Relaxed structures from a DFT study of interstitial Ga near the interface of amorphous SiO2 on amorphous InGaZnO4 (model 2)

They can include metastable forms and reference structures, such as a clean host or a free molecule. Learned potentials proposed many of the starting structures, and made any amorphous part.

A periodic cell (Ga21In20O150Si35Zn20, charge +3), relaxed in r2SCAN:
246
Lattice="11 0 0 0 11 0 0 0 26.7144" pbc="T T T"
O 6.965 1.316 0.044
Zn 8.964 1.024 0.074
O 3.622 9.104 0.143
O 7.224 3.845 0.399
Zn 10.586 3.39 0.462
O 6.727 6.843 0.683
Zn 5.87 0.03 0.844
O 6.878 9.407 0.934
O 9.817 10.503 0.913
Ga 2.624 10.549 1.079
Zn 2.811 7.652 1.257
O 10.018 7.75 1.269
Zn 2.303 2.718 1.522
Zn 0.175 6.203 1.508
O 9.425 2.293 1.643
O 0.856 4.192 1.792
O 4.028 6.308 1.758
O 1.578 9.188 1.84
O 4.311 0.007 1.858
O 9.105 5.256 1.884
O 1.683 0.937 2.014
In 8.704 9.119 2.12
Zn 10.641 0.787 2.219
In 7.884 3.463 2.424
In 5.83 6.704 2.588
O 3.319 3.385 2.961
O 1.419 6.781 2.997
O 6.574 2.062 3.272
In 2.962 5.388 3.329
O 7.634 7.629 3.285
O 8.988 10.759 3.447
O 6.849 5.087 3.603
Ga 8.724 5.915 3.578
Ga 4.558 10.313 3.56
In 0.243 3.708 3.722
Ga 1.586 8.549 3.658
Zn 4.737 2.461 3.903
O 3.523 8.82 3.861
Zn 1.922 0.845 4.038
Ga 7.556 0.765 4.105
O 0.2 1.711 4.059
O 6.335 10.298 4.124
O 9.296 4.12 4.274
O 3.797 0.72 4.484
O 4.557 6.377 4.459
O 0.863 10.052 4.607
O 9.715 6.93 4.782
Zn 10.193 0.271 4.963
O 1.54 4.746 5.103
Zn 7.992 7.848 5.185
Ga 5.804 5.121 5.289
O 4.502 3.74 5.432
Ga 3.718 7.796 5.529
O 8.566 1.347 5.587
O 1.742 7.83 5.581
Ga 6.401 10.147 6.041
Ga 2.778 3.747 6.159
In 0.195 6.392 6.209
O 6.671 6.69 6.19
O 2.31 1.925 6.292
In 9.058 3.354 6.282
O 4.877 9.177 6.274
O 8.073 9.408 6.263
O 5.955 0.883 6.425
O 7.02 4.141 6.407
Ga 0.963 9.528 6.461
In 3.867 0.466 6.634
O 10.81 0.147 6.884
O 3.95 6.743 7.057
O 9.502 5.322 7.184
O 10.895 3.121 7.309
O 2.453 10.066 7.349
Ga 0.859 1.584 7.45
Zn 6.333 2.537 7.433
Ga 7.679 5.689 7.431
O 10.772 8.385 7.445
Zn 8.872 0.645 7.548
Zn 5.584 7.672 7.615
Ga 8.979 8.799 7.828
O 2.85 4.21 7.91
O 8.214 2.374 8.128
O 1.019 6.135 8.213
Ga 2.944 6.046 8.422
O 8.052 7.37 8.442
O 4.272 0.674 8.683
Zn 10.937 4.53 8.703
O 8.522 10.241 8.818
Zn 3.32 2.631 8.953
O 5.418 3.027 9.035
O 1.632 1.562 9.093
O 7.177 5.148 9.149
O 5.428 8.789 9.095
In 3.518 9.723 9.188
Ga 0.637 7.862 9.289
O 2.549 7.766 9.535
O 4.206 5.828 9.819
Ga 8.582 2.742 9.909
Ga 8.664 6.16 9.903
Ga 5.598 4.596 10.005
O 9.953 1.513 10.129
O 0.499 9.618 10.061
O 9.498 4.405 10.199
O 10.226 7.173 10.21
Zn 9.802 10.56 10.272
In 5.186 1.32 10.519
Ga 0.661 2.019 10.568
In 6.855 8.851 10.568
O 3.721 2.764 10.878
O 1.022 3.837 10.851
O 7.327 2.149 11.132
O 3.488 10.604 11.096
Ga 3.721 7.074 11.201
O 7.846 7.061 11.277
O 6.04 10.641 11.392
O 8.626 9.697 11.609
Ga 2.683 3.937 11.736
O 5.866 4.731 11.815
In 1.567 10.13 11.776
O 5.318 7.886 11.936
Zn 10.571 4.653 11.986
O 0.897 1.114 12.125
O 2.991 5.694 12.283
In 9.626 7.939 12.336
O 2.711 8.272 12.28
In 7.54 0.389 12.569
Zn 6.911 3.38 12.716
O 10.8 6.32 12.815
In 6.689 6.354 12.889
In 4.34 9.657 12.867
Zn 1.475 7.051 13.213
O 0.303 9.068 13.307
O 6.13 1.856 13.524
O 2.548 3.417 13.48
O 8.096 4.728 13.518
O 10.344 3.473 13.633
O 9.03 0.759 13.823
O 2.44 10.48 13.825
O 8.158 7.553 13.894
In 0.922 2.09 13.953
O 5.645 10.491 14.216
In 3.45 5.058 14.334
O 5.26 6.211 14.459
Si 1.127 9.849 14.513
Si 9.173 4.109 14.599
Si 5.594 1.005 14.816
O 0.169 0.076 15.005
Si 9.522 0.009 15.142
O 2.152 6.511 15.081
O 4.125 1.509 15.271
O 8.922 9.535 15.293
O 8.288 3.034 15.421
Si 8.16 8.129 15.409
O 4.012 8.242 15.615
O 9.835 5.06 15.744
O 1.621 2.457 15.788
Si 5.284 7.238 15.757
O 6.594 8.14 15.848
O 1.417 8.909 15.777
O 6.6 1.169 16.08
Si 2.509 7.763 16.072
Si 3.146 2.395 16.192
O 3.857 3.971 16.186
O 9.197 0.808 16.491
Si 7.993 1.877 16.509
O 8.921 7.306 16.547
O 5.058 6.223 16.992
Si 9.395 5.868 17.09
Si 4.634 4.736 17.459
O 2.54 7.479 17.638
O 3.177 1.935 17.72
O 5.908 3.871 17.843
O 8.183 5.117 17.85
O 8.013 2.458 18.003
O 10.551 6.134 18.182
O 0.739 0.788 18.431
Si 7.399 3.861 18.484
O 3.623 4.821 18.683
Si 2.011 1.769 18.825
Si 2.554 7.917 19.198
O 1.4 3.196 19.271
O 9.846 9.775 19.267
O 2.959 9.463 19.412
Si 10.838 0.049 19.575
Si 10.846 6.544 19.73
O 1.104 7.547 19.776
O 2.866 1.077 20.022
O 3.619 7.054 20.032
O 7.384 3.89 20.085
Si 3.787 5.465 20.17
O 9.905 1.13 20.372
O 9.672 7.415 20.448
O 0.132 5.158 20.538
Si 2.532 10.579 20.517
Si 9.282 8.979 20.608
O 0.936 10.491 20.643
Si 1.265 4.003 20.665
O 5.264 5.279 20.721
O 7.694 9.027 20.986
O 2.662 4.736 21.065
Si 6.513 4.477 21.308
Si 9.374 0.58 21.807
O 0.975 2.874 21.79
O 7.753 0.521 21.942
O 9.803 9.968 21.857
O 3.183 10.374 21.956
O 7.417 5.5 22.139
O 5.904 3.267 22.187
Si 7.248 9.983 22.244
O 5.663 9.808 22.355
O 10.021 1.51 22.965
Si 4.395 10.571 22.968
Si 0.453 2.246 23.159
O 4.843 1.09 23.259
O 8.889 7.392 23.349
O 9.676 4.986 23.367
Si 8.306 5.875 23.413
Si 5.314 2.598 23.498
O 7.852 9.698 23.748
O 1.391 1.174 23.974
O 3.969 3.337 24.105
O 0.489 3.444 24.253
O 1.015 5.986 24.321
Si 8.921 8.647 24.361
O 3.902 9.935 24.374
Si 10.828 4.886 24.459
O 6.461 2.733 24.656
O 7.508 5.597 24.768
O 10.359 9.17 24.811
O 3.261 7.351 24.88
Si 2.153 6.304 25.419
O 5.648 8.36 25.438
Si 4.063 8.685 25.354
Si 1.216 1.2 25.585
Si 3.494 3.446 25.63
O 8.242 8.116 25.796
O 2.855 4.901 25.92
O 10.254 4.931 26.015
O 10.778 1.711 26.142
O 2.362 2.332 26.185
O 1.584 10.755 26.23
Si 6.356 2.778 26.26
Si 6.802 8.21 26.521
O 4.758 3.027 26.605
In 8.315 5.667 26.616
O 1.407 7.01 26.701
In 0.113 9.041 26.7

A periodic cell (Ga21In20O150Si35Zn20, charge +3), relaxed in HSE06:
246
Lattice="11 0 0 0 11 0 0 0 26.7144" pbc="T T T"
O 1.375 7.002 0
Zn 8.981 1.115 0.13
O 6.972 1.367 0.138
O 3.621 9.091 0.129
Zn 10.702 3.425 0.518
O 7.256 3.873 0.506
O 6.786 6.852 0.681
Zn 5.868 0.008 0.822
O 6.893 9.41 0.862
O 9.778 10.55 0.912
Ga 2.609 10.548 1.065
Zn 2.804 7.647 1.235
O 9.972 7.842 1.294
Zn 2.393 2.677 1.611
Zn 0.111 6.298 1.601
O 9.521 2.362 1.713
O 4.062 6.302 1.714
O 4.274 0.054 1.793
O 1.533 9.205 1.793
O 0.969 4.178 1.877
O 9.152 5.372 1.99
O 1.679 0.93 2.067
In 8.651 9.183 2.15
Zn 10.662 0.784 2.256
In 8.009 3.537 2.544
In 5.854 6.688 2.536
O 3.432 3.374 3.039
O 1.487 6.806 2.951
In 2.972 5.37 3.232
O 6.711 2.136 3.397
O 7.555 7.733 3.368
Ga 4.605 10.293 3.471
O 9.096 10.811 3.454
O 6.919 5.173 3.623
Ga 1.613 8.574 3.603
Ga 8.704 6.143 3.68
O 3.539 8.808 3.717
O 6.416 10.263 3.748
In 0.255 3.713 3.756
Zn 4.861 2.462 3.964
Ga 7.566 0.679 4.086
Zn 2.031 0.852 4.07
O 0.327 1.753 4.231
O 9.327 4.082 4.328
O 4.55 6.347 4.416
O 3.935 0.68 4.485
O 0.962 10.065 4.599
O 9.946 6.922 4.715
Zn 10.277 0.261 5.002
Zn 6.856 8.67 5.028
O 1.636 4.722 5.109
Ga 5.889 5.236 5.271
Ga 3.75 7.791 5.44
O 4.721 3.757 5.549
O 1.813 7.841 5.535
O 8.596 1.273 5.632
O 5.037 9.105 5.956
Ga 2.955 3.8 6.121
In 0.289 6.384 6.137
O 6.682 6.788 6.155
O 8.103 9.613 6.183
O 2.655 1.954 6.295
In 9.062 3.328 6.276
O 7.155 4.274 6.391
Ga 1.136 9.508 6.425
In 4.252 0.163 6.55
O 6.118 1.049 6.505
O 0.102 0.18 6.865
Ga 7.674 0.277 7.009
O 3.946 6.798 7.045
O 9.602 5.269 7.174
Ga 1.213 1.62 7.304
Zn 6.169 2.853 7.298
Ga 7.813 5.869 7.321
O 2.657 10.009 7.303
O 10.843 2.891 7.442
O 10.891 8.451 7.44
Zn 5.573 7.819 7.487
Ga 9.074 8.884 7.563
O 2.876 4.226 7.892
O 8.184 2.252 8.118
Zn 9.898 1.107 8.161
O 1.036 6.141 8.183
Ga 2.955 6.076 8.389
O 8.258 7.477 8.358
O 8.658 10.494 8.494
Zn 10.92 4.544 8.65
O 4.366 0.676 8.661
Zn 3.377 2.622 8.902
O 5.467 3.144 9.042
O 7.182 5.33 9.041
O 5.446 8.841 9.043
O 1.673 1.527 9.073
In 3.538 9.761 9.213
Ga 0.603 7.87 9.256
O 2.506 7.807 9.566
O 4.173 5.871 9.828
Ga 8.51 2.771 9.897
Ga 5.647 4.748 9.94
Ga 8.678 6.221 9.852
O 9.954 1.511 10.099
O 0.361 9.617 10.072
O 9.447 4.393 10.169
O 10.277 7.103 10.262
Zn 9.662 10.505 10.313
In 5.278 1.4 10.44
Ga 0.721 1.991 10.55
In 6.698 8.789 10.637
O 3.696 2.688 10.853
O 1.014 3.797 10.872
O 7.32 2.122 11.135
O 3.382 10.517 11.117
Ga 3.612 7.075 11.211
O 7.801 7.051 11.251
O 5.961 10.663 11.344
O 8.496 9.652 11.558
Ga 2.705 3.896 11.717
O 5.92 4.742 11.753
In 1.472 10.075 11.76
Zn 10.55 4.628 11.975
O 5.226 7.884 11.958
O 0.835 1.081 12.112
O 2.968 5.65 12.284
In 9.577 7.902 12.319
O 2.612 8.224 12.34
In 7.385 0.309 12.639
Zn 6.904 3.373 12.705
In 6.667 6.326 12.894
O 10.722 6.282 12.855
In 4.214 9.647 12.896
Zn 1.402 6.986 13.258
O 0.202 9.075 13.283
O 6.092 1.882 13.541
O 2.549 3.383 13.463
O 10.303 3.422 13.627
O 8.059 4.699 13.574
O 8.914 0.621 13.838
O 2.353 10.464 13.821
In 0.912 2.073 13.932
O 8.098 7.562 13.869
O 5.598 10.519 14.151
In 3.408 5.027 14.34
O 5.219 6.184 14.439
Si 1.041 9.825 14.497
Si 9.157 4.061 14.621
Si 5.543 1.018 14.811
O 0.099 0.053 15.006
O 2.12 6.462 15.109
Si 9.459 10.937 15.168
O 4.074 1.491 15.263
Si 8.105 8.073 15.411
O 8.935 9.44 15.365
O 8.29 2.977 15.451
O 3.957 8.226 15.558
Si 5.229 7.225 15.725
O 1.348 8.853 15.728
O 1.595 2.455 15.764
O 9.846 4.994 15.761
O 6.53 8.138 15.808
O 6.543 1.146 16.074
Si 2.467 7.746 16.061
Si 3.111 2.39 16.189
O 3.836 3.955 16.189
O 9.12 0.734 16.51
Si 7.944 1.827 16.528
O 8.785 7.172 16.528
O 4.991 6.225 16.963
Si 9.402 5.806 17.103
Si 4.633 4.728 17.449
O 2.533 7.529 17.631
O 3.154 1.926 17.709
O 5.949 3.911 17.771
O 8.287 5.009 17.942
O 7.941 2.38 18.03
O 10.575 6.191 18.137
O 0.747 0.784 18.434
Si 7.39 3.808 18.511
O 3.674 4.778 18.709
Si 2.011 1.764 18.834
Si 2.576 7.918 19.205
O 1.403 3.189 19.277
O 9.87 9.782 19.251
O 2.987 9.454 19.452
Si 10.857 0.047 19.583
Si 10.855 6.552 19.704
O 1.137 7.518 19.786
O 2.883 1.077 20.01
O 3.661 7.037 19.988
O 7.297 3.838 20.103
Si 3.79 5.454 20.188
O 9.927 1.13 20.372
O 9.686 7.428 20.412
O 0.098 5.147 20.487
Si 2.556 10.588 20.534
Si 9.292 8.988 20.584
O 0.961 10.494 20.644
Si 1.241 4.01 20.659
O 5.226 5.249 20.823
O 7.705 9.043 20.947
O 2.619 4.773 21.052
Si 6.491 4.44 21.361
Si 9.396 0.577 21.803
O 0.963 2.896 21.797
O 9.817 9.965 21.832
O 7.778 0.523 21.927
O 3.209 10.436 21.975
O 7.422 5.457 22.162
Si 7.266 9.987 22.216
O 5.928 3.228 22.259
O 5.679 9.834 22.319
O 10.046 1.496 22.962
Si 4.428 10.575 22.988
Si 0.46 2.257 23.17
O 8.884 7.373 23.322
O 4.898 1.068 23.366
O 9.673 4.971 23.39
Si 8.307 5.859 23.434
Si 5.349 2.586 23.586
O 7.871 9.683 23.708
O 1.407 1.205 23.993
O 3.998 3.327 24.159
O 0.486 3.447 24.264
O 0.994 5.982 24.335
Si 8.934 8.631 24.33
O 3.93 9.887 24.358
Si 10.818 4.88 24.485
O 6.48 2.759 24.751
O 7.54 5.596 24.805
O 10.37 9.143 24.793
O 3.233 7.335 24.882
Si 2.121 6.306 25.439
O 5.639 8.289 25.432
Si 4.063 8.647 25.352
Si 1.236 1.241 25.604
Si 3.512 3.47 25.675
O 8.253 8.11 25.753
O 2.839 4.908 25.93
O 10.255 4.916 26.042
O 10.811 1.76 26.172
O 2.401 2.34 26.225
O 1.578 10.787 26.233
Si 6.372 2.824 26.358
Si 6.826 8.195 26.483
O 4.773 3.101 26.671
In 8.344 5.647 26.66
In 0.057 9.092 26.706

A periodic cell (Ga21In20O150Si35Zn20, charge +2, net moment 1 μB), relaxed in HSE06:
246
Lattice="11 0 0 0 11 0 0 0 26.7144" pbc="T T T"
Zn 8.978 1.099 0.128
O 6.967 1.362 0.109
O 3.605 9.079 0.119
Zn 10.688 3.414 0.514
O 7.25 3.875 0.49
O 6.778 6.857 0.671
Zn 5.875 0.019 0.84
O 6.898 9.417 0.855
O 9.784 10.538 0.907
Ga 2.601 10.546 1.06
Zn 2.793 7.638 1.244
O 9.954 7.814 1.252
Zn 2.37 2.682 1.616
Zn 0.105 6.285 1.61
O 9.496 2.347 1.685
O 4.059 6.296 1.709
O 4.27 0.042 1.783
O 1.518 9.203 1.782
O 0.947 4.174 1.864
O 1.676 0.927 2.049
O 9.141 5.362 1.982
In 8.66 9.167 2.15
Zn 10.652 0.788 2.267
In 7.998 3.528 2.536
In 5.849 6.691 2.536
O 1.49 6.809 2.936
O 3.439 3.376 3.016
In 2.977 5.369 3.244
O 6.699 2.118 3.369
O 7.558 7.724 3.36
O 9.091 10.802 3.448
Ga 4.598 10.287 3.467
O 6.906 5.166 3.618
Ga 1.604 8.575 3.602
Ga 8.699 6.123 3.686
O 3.53 8.803 3.703
O 6.409 10.252 3.738
In 0.255 3.729 3.772
Zn 4.855 2.459 3.955
Ga 7.558 0.671 4.077
Zn 2.019 0.854 4.066
O 0.302 1.746 4.188
O 9.306 4.085 4.315
O 4.548 6.351 4.419
O 3.926 0.68 4.471
O 0.954 10.069 4.593
O 9.954 6.922 4.693
Zn 10.268 0.261 5.003
Zn 6.85 8.658 5.019
O 1.649 4.729 5.108
Ga 5.885 5.231 5.271
Ga 3.743 7.792 5.439
O 4.72 3.749 5.539
O 1.809 7.847 5.528
O 8.584 1.267 5.629
O 5.028 9.108 5.947
Ga 2.958 3.792 6.12
In 0.29 6.381 6.13
O 6.678 6.79 6.158
O 8.101 9.595 6.177
O 2.638 1.947 6.282
In 9.056 3.333 6.272
O 7.146 4.277 6.399
Ga 1.128 9.51 6.423
In 4.239 0.17 6.54
O 6.111 1.046 6.502
O 0.092 0.181 6.866
Ga 7.659 0.252 6.994
O 3.94 6.808 7.053
O 9.594 5.277 7.18
Ga 1.208 1.615 7.314
Zn 6.178 2.843 7.311
Ga 7.802 5.869 7.332
O 2.647 10.014 7.303
O 10.841 2.894 7.444
O 10.891 8.447 7.446
Zn 5.569 7.83 7.484
Ga 9.074 8.877 7.564
O 2.887 4.218 7.893
O 8.179 2.271 8.127
Zn 9.874 1.117 8.15
O 1.042 6.144 8.2
Ga 2.958 6.065 8.391
O 8.251 7.481 8.376
O 8.648 10.491 8.491
Zn 10.915 4.548 8.637
O 4.362 0.685 8.659
Zn 3.383 2.618 8.908
O 5.445 8.854 9.042
O 1.676 1.529 9.082
O 5.478 3.138 9.059
O 7.182 5.33 9.058
In 3.532 9.767 9.207
Ga 0.611 7.865 9.259
O 2.517 7.811 9.588
O 4.171 5.863 9.836
Ga 8.511 2.781 9.902
Ga 8.684 6.224 9.857
Ga 5.647 4.745 9.95
O 9.953 1.513 10.099
O 0.373 9.615 10.077
O 9.451 4.402 10.187
O 10.282 7.111 10.278
Zn 9.672 10.501 10.292
In 5.275 1.39 10.442
Ga 0.715 1.997 10.551
In 6.712 8.795 10.624
O 3.701 2.693 10.864
O 1.017 3.798 10.896
O 3.385 10.538 11.113
O 7.331 2.12 11.152
Ga 3.612 7.09 11.203
O 7.812 7.057 11.262
O 5.96 10.658 11.372
O 8.51 9.665 11.561
Ga 2.711 3.906 11.719
O 5.914 4.748 11.771
In 1.48 10.084 11.764
Zn 10.553 4.645 11.973
O 5.235 7.885 11.954
O 0.832 1.087 12.118
O 2.966 5.666 12.288
In 9.588 7.911 12.318
O 2.629 8.242 12.353
In 7.421 0.33 12.618
Zn 6.901 3.379 12.709
In 6.668 6.341 12.892
O 10.727 6.29 12.876
In 4.241 9.672 12.872
Zn 1.41 7.003 13.252
O 0.216 9.082 13.301
O 2.566 3.396 13.472
O 6.118 1.877 13.558
O 10.305 3.428 13.636
O 8.054 4.704 13.594
O 2.365 10.484 13.828
O 8.921 0.627 13.862
In 0.923 2.087 13.926
O 8.106 7.571 13.879
O 5.596 10.513 14.178
In 3.421 5.049 14.331
O 5.231 6.2 14.455
Si 1.058 9.839 14.504
Si 9.159 4.062 14.626
Si 5.559 1.012 14.82
O 0.111 0.059 15.024
O 2.132 6.476 15.115
Si 9.473 10.94 15.183
O 4.092 1.506 15.268
Si 8.117 8.079 15.419
O 8.95 9.443 15.388
O 8.299 2.98 15.467
O 3.973 8.235 15.595
Si 5.244 7.235 15.743
O 1.369 8.873 15.743
O 1.603 2.461 15.764
O 9.853 4.992 15.771
O 6.547 8.144 15.833
O 6.552 1.144 16.093
Si 2.477 7.755 16.07
Si 3.121 2.402 16.181
O 3.844 3.969 16.189
O 9.132 0.736 16.528
Si 7.953 1.826 16.537
O 8.799 7.176 16.537
O 5.013 6.23 16.982
Si 9.407 5.806 17.106
Si 4.64 4.732 17.451
O 2.525 7.52 17.641
O 3.161 1.937 17.704
O 5.95 3.908 17.783
O 8.288 5.015 17.947
O 7.948 2.382 18.04
O 10.581 6.184 18.144
O 0.752 0.785 18.424
Si 7.394 3.81 18.515
O 3.674 4.782 18.708
Si 2.014 1.768 18.821
Si 2.573 7.916 19.21
O 9.876 9.778 19.239
O 1.402 3.191 19.268
O 2.987 9.452 19.451
Si 10.858 0.047 19.57
Si 10.856 6.549 19.707
O 1.135 7.52 19.798
O 2.885 1.078 19.998
O 3.656 7.037 19.998
O 7.305 3.844 20.108
Si 3.791 5.452 20.187
O 9.925 1.129 20.353
O 9.684 7.427 20.408
O 0.101 5.145 20.491
Si 2.557 10.592 20.527
Si 9.292 8.988 20.573
O 0.961 10.499 20.635
Si 1.243 4.005 20.656
O 5.229 5.252 20.818
O 7.704 9.046 20.93
O 2.621 4.765 21.05
Si 6.489 4.438 21.363
Si 9.392 0.58 21.786
O 0.964 2.882 21.782
O 9.816 9.969 21.816
O 7.774 0.524 21.901
O 3.209 10.444 21.967
O 5.915 3.219 22.243
O 7.412 5.453 22.173
Si 7.263 9.989 22.2
O 5.676 9.834 22.303
O 10.038 1.5 22.943
Si 4.428 10.572 22.985
Si 0.458 2.252 23.161
O 8.871 7.381 23.308
O 4.903 1.062 23.364
O 9.676 4.982 23.376
Si 8.307 5.864 23.438
Si 5.344 2.584 23.58
O 7.873 9.694 23.689
O 1.4 1.197 23.979
O 3.99 3.321 24.145
O 0.485 3.449 24.241
O 0.996 5.98 24.323
Si 8.929 8.636 24.322
O 3.923 9.876 24.345
Si 10.817 4.88 24.477
O 6.481 2.77 24.733
O 7.551 5.602 24.811
O 10.367 9.142 24.78
O 3.237 7.327 24.864
Si 4.057 8.642 25.349
Si 2.122 6.304 25.431
O 5.635 8.298 25.424
Si 1.232 1.234 25.595
Si 3.506 3.462 25.665
O 8.24 8.123 25.736
O 2.839 4.904 25.913
O 10.251 4.907 26.027
O 10.804 1.755 26.146
O 2.394 2.335 26.205
O 1.58 10.781 26.216
Si 6.373 2.824 26.343
Si 6.82 8.203 26.481
O 4.772 3.093 26.649
In 8.35 5.657 26.674
O 1.375 7.001 26.7
In 0.059 9.082 26.699
